* lithium strontium hexafluoroaluminate in P-31c: BEEF-vdW ΔHf -3.73 eV/atom
* fcc Ca in Fm-3m: BEEF-vdW net magnetic moment μ 0.00 μ_B/atom